Calculated properties

According to r2SCAN+rVV10, cubic TaN(100) with a ZrSiO<sub>4</sub>(110) overlayer (remark: this method missed its lab check) has a static relative permittivity of the film normal to the interface of 12.5.
According to r²SCAN, Pb replacing Ge or Si at the interface between Ge and the Si(111) substrate (sheet concentration of 1.95×10¹⁴ atoms/cm²) has a relative energy E<sub>rel</sub> on an interior Si lattice site (main interface site taken as zero) of 0.08 eV, a substitutional dopant energy in the sixth silicon atomic layer from the interface, referenced to the primary interface site of 0.08 eV, an energy at the substitutional site in the third Si atomic layer relative to the main interface site of 0.07 eV, an energy for Si-site substitution in the second atomic layer of Si with respect to the main interfacial site of 0.09 eV, an energy on the substitutional site in the first atomic layer of Si relative to the main interface site of 0.00 eV and an energy for Ge-site substitution in the second atomic layer of Ge with respect to the main interfacial site of 0.10 eV.